Computed values

We ran rev-vdW-DF2 on CHNCH_ads on platinum (111) and found that its smallest bond length between C of the adsorbate and Pt of the surface is 1.97 Å, its C–H bond length in the adsorbate is 1.10 Å and its length of the longest C-N bond within the adsorbed species is 1.38 Å.